DFT results

Task: estimate the r²SCAN with half a core hole result for an O atom (neighbours Ga at 1.82 Å (which has 4 O), Ga at 1.90 Å (5 O), Ga at 1.97 Å (5 O)) in glassy Ga2O3 (defect-free, quenched sample 3, 1 eV broadening, energy scale calibrated to ZnO's measured peak) (remark: not checked against measurements; a learned potential made the glass).
Answer: O K-edge XANES peak height (absolute cross section, peak 1 of 3) 1.03 Mb, oxygen K-edge photoabsorption cross section at peak 2 of 3 0.98 Mb and O K-edge XANES intensity at the top of peak 3 of 3 (as a cross section) 1.08 Mb

Task: estimate the LAK with a full core hole on r²SCAN geometries result for an O atom (neighbours Ga at 1.82 Å (which has 4 O), Zn at 1.89 Å (3 O), In at 2.17 Å (6 O)) in glassy InGaZnO4 (defect-free, quenched sample 3, 1 eV broadening, energy scale calibrated to ZnO's measured peak) (remark: not checked against measurements; a learned potential made the glass).
Answer: O K-edge XANES peak height (absolute cross section, peak 1 of 3) 1.11 Mb, oxygen K-edge photoabsorption cross section at peak 2 of 3 0.88 Mb and O K-edge XANES intensity at the top of peak 3 of 3 (as a cross section) 0.44 Mb

Q: What does r²SCAN with a full core hole give for an O atom (neighbours Ga at 1.86 Å (which has 5 O), In at 2.07 Å (5 O), In at 2.17 Å (6 O)) in amorphous In-Ga oxide (In:Ga = 3:1) (defect-free, quenched sample 4, 1 eV broadening, energy scale calibrated to ZnO's measured peak) (remark: not checked against measurements; a learned potential made the glass)?
A: The O K-edge XANES peak height (absolute cross section, peak 1 of 4) is 0.90 Mb, the oxygen K-edge photoabsorption cross section at peak 2 of 4 is 0.91 Mb, the O K-edge XANES intensity at the top of peak 3 of 4 (as a cross section) is 0.70 Mb and the σ_abs at the 4th of 4 O K-edge maxima is 0.57 Mb.

Q: What does r²SCAN with a full core hole give for an O atom (neighbours Zn at 1.98 Å (which has 5 O), In at 2.19 Å (5 O), In at 2.24 Å (6 O), In at 2.37 Å (6 O); 2.38 Å from the defect) at an O vacancy (charge +2; the missing O was bonded to 2 In and 1 Zn; nearest metals In at 2.1 Å, Zn at 2.2 Å, In at 2.6 Å, In at 3.3 Å and In at 3.4 Å) in amorphous mixed oxide of indium, gallium and zinc in the atomic proportions 10:1:1 (1 eV broadening, energy scale calibrated to ZnO's measured peak) (remark: not checked against measurements; a learned potential made the glass)?
A: The O K-edge XANES peak height (absolute cross section, peak 1 of 3) is 0.96 Mb, the oxygen K-edge photoabsorption cross section at peak 2 of 3 is 0.84 Mb and the O K-edge XANES intensity at the top of peak 3 of 3 (as a cross section) is 0.47 Mb.

Q: What does r²SCAN with a full core hole give for an O atom (neighbours Zn at 1.88 Å (which has 4 O), Zn at 2.00 Å (5 O), Zn at 2.05 Å (4 O), In at 2.16 Å (6 O)) in amorphous mixed oxide of indium, gallium and zinc in the atomic proportions 1:3:6 (defect-free, quenched sample 4, rearranged to a lower form, 1 eV broadening, energy scale calibrated to ZnO's measured peak) (remark: not checked against measurements; a learned potential made the glass)?
A: The O K-edge XANES peak height (absolute cross section, peak 1 of 4) is 0.99 Mb, the oxygen K-edge photoabsorption cross section at peak 2 of 4 is 0.92 Mb, the O K-edge XANES intensity at the top of peak 3 of 4 (as a cross section) is 0.51 Mb and the σ_abs at the 4th of 4 O K-edge maxima is 0.44 Mb.

Q: What does r²SCAN with a full core hole give for an O atom (neighbours Zn at 1.97 Å (which has 4 O), In at 2.06 Å (5 O), In at 2.12 Å (5 O)) in amorphous mixed oxide of indium, gallium and zinc in the atomic proportions 2:1:1 (defect-free, quenched sample 1, 1 eV broadening, energy scale calibrated to ZnO's measured peak) (remark: not checked against measurements; a learned potential made the glass)?
A: The O K-edge XANES peak height (absolute cross section, peak 1 of 4) is 0.93 Mb, the oxygen K-edge photoabsorption cross section at peak 2 of 4 is 0.72 Mb, the O K-edge XANES intensity at the top of peak 3 of 4 (as a cross section) is 0.68 Mb and the σ_abs at the 4th of 4 O K-edge maxima is 0.34 Mb.

Task: estimate the LAK with a full core hole on r²SCAN geometries result for an O atom (neighbours Ga at 1.84 Å (which has 4 O), In at 2.20 Å (6 O), In at 2.32 Å (6 O), In at 2.40 Å (5 O)) in amorphous In-Ga-Zn oxide (In:Ga:Zn = 2:2:1) (defect-free, quenched sample 3, 1 eV broadening, energy scale calibrated to ZnO's measured peak) (remark: not checked against measurements; a learned potential made the glass).
Answer: O K-edge XANES peak height (absolute cross section, peak 1 of 3) 1.07 Mb, oxygen K-edge photoabsorption cross section at peak 2 of 3 0.99 Mb and O K-edge XANES intensity at the top of peak 3 of 3 (as a cross section) 0.31 Mb

Task: estimate the r²SCAN with a full core hole result for an O atom (neighbours Ga at 1.83 Å (which has 4 O), In at 2.14 Å (4 O), In at 2.17 Å (6 O); 2.18 Å from the defect) at an O vacancy (charge +2; the missing O was bonded to 1 In and 2 Ga; nearest metals Ga at 2.3 Å, Ga at 2.3 Å, Ga at 2.6 Å, Ga at 2.8 Å and In at 3.1 Å) in amorphous InGaO_x (In/Ga = 1/1) (1 eV broadening, energy scale calibrated to ZnO's measured peak) (remark: not checked against measurements; a learned potential made the glass).
Answer: O K-edge XANES peak height (absolute cross section, peak 1 of 4) 1.15 Mb, oxygen K-edge photoabsorption cross section at peak 2 of 4 0.79 Mb, O K-edge XANES intensity at the top of peak 3 of 4 (as a cross section) 0.58 Mb and σ_abs at the 4th of 4 O K-edge maxima 0.39 Mb

Task: estimate the r²SCAN with half a core hole result for an O atom (neighbours Zn at 1.95 Å (which has 4 O), In at 2.06 Å (5 O), In at 2.16 Å (5 O), In at 2.64 Å (6 O)) in amorphous In-Ga-Zn oxide (In:Ga:Zn = 2:1:2) (defect-free, quenched sample 4, 1 eV broadening, energy scale calibrated to ZnO's measured peak) (remark: not checked against measurements; a learned potential made the glass).
Answer: O K-edge XANES peak height (absolute cross section, peak 1 of 3) 0.96 Mb, oxygen K-edge photoabsorption cross section at peak 2 of 3 0.92 Mb and O K-edge XANES intensity at the top of peak 3 of 3 (as a cross section) 0.35 Mb

Q: What does r²SCAN with half a core hole give for an O atom (neighbours Zn at 1.95 Å (which has 3 O), Zn at 1.98 Å (4 O), In at 2.09 Å (5 O), In at 2.13 Å (6 O); 2.78 Å from the defect) at an O vacancy (charge 0; the missing O was bonded to 2 In and 2 Zn; nearest metals Zn at 1.6 Å, In at 2.0 Å, Zn at 2.2 Å, In at 2.6 Å and Zn at 2.7 Å) in amorphous InZnO_x (In/Zn = 1/3) (1 eV broadening, energy scale calibrated to ZnO's measured peak) (remark: not checked against measurements; a learned potential made the glass; it may ionize in a larger cell)?
A: The O K-edge XANES peak height (absolute cross section, peak 1 of 2) is 0.76 Mb and the oxygen K-edge photoabsorption cross section at peak 2 of 2 is 1.15 Mb.

Task: estimate the LAK with a full core hole on r²SCAN geometries result for an O atom (neighbours In at 2.07 Å (which has 5 O), In at 2.07 Å (5 O), In at 2.12 Å (5 O); 2.74 Å from the defect) at an O vacancy (charge +2; the missing O was bonded to 1 In, 1 Ga and 1 Zn; nearest metals Zn at 2.4 Å, Ga at 2.7 Å, In at 2.8 Å, Zn at 3.2 Å and Zn at 3.3 Å) in amorphous mixed oxide of indium, gallium and zinc in the atomic proportions 5:1:6 (1 eV broadening, energy scale calibrated to ZnO's measured peak) (remark: not checked against measurements; a learned potential made the glass).
Answer: O K-edge XANES peak height (absolute cross section, peak 1 of 3) 1.09 Mb, oxygen K-edge photoabsorption cross section at peak 2 of 3 0.70 Mb and O K-edge XANES intensity at the top of peak 3 of 3 (as a cross section) 0.47 Mb

Task: estimate the r²SCAN with a full core hole result for an O atom (neighbours Zn at 1.93 Å (which has 4 O), In at 2.04 Å (5 O), In at 2.20 Å (6 O)) in amorphous mixed oxide of indium, gallium and zinc in the atomic proportions 1:2:1 (defect-free, quenched sample 1, 1 eV broadening, energy scale calibrated to ZnO's measured peak) (remark: not checked against measurements; a learned potential made the glass).
Answer: O K-edge XANES peak height (absolute cross section, peak 1 of 3) 1.03 Mb, oxygen K-edge photoabsorption cross section at peak 2 of 3 0.56 Mb and O K-edge XANES intensity at the top of peak 3 of 3 (as a cross section) 0.54 Mb

Task: estimate the r²SCAN with half a core hole result for the mean spectrum of 8 random O atoms in amorphous In-Ga-Zn oxide (In:Ga:Zn = 4:2:3) (defect-free, quenched sample 4, 1 eV broadening, energy scale calibrated to ZnO's measured peak) (remark: not checked against measurements; a learned potential made the glass).
Answer: X-ray absorption cross section at the single peak of the oxygen K edge 0.97 Mb

Task: estimate the r²SCAN with half a core hole result for an O atom (neighbours In at 2.07 Å (which has 5 O), In at 2.11 Å (5 O), In at 2.12 Å (5 O)) in amorphous mixed oxide of indium, gallium and zinc in the atomic proportions 3:1:1 (defect-free, quenched sample 2, 1 eV broadening, energy scale calibrated to ZnO's measured peak) (remark: not checked against measurements; a learned potential made the glass).
Answer: O K-edge XANES peak height (absolute cross section, peak 1 of 3) 1.10 Mb, oxygen K-edge photoabsorption cross section at peak 2 of 3 0.66 Mb and O K-edge XANES intensity at the top of peak 3 of 3 (as a cross section) 0.92 Mb